a single Pd atom adsorbed on Hf(0001) was studied in DFT (PBEsol), where its shortest distance to an Hf atom at the transition state of the lowest-barrier hop equals 2.56 Å, its saddle-point height over the outermost atom of the clean surface, lowest-energy hopping path equals 1.89 Å and its unsigned Hirshfeld spin moment of the adatom in the transition state for the easiest hop equals 0.00 Bohr magnetons.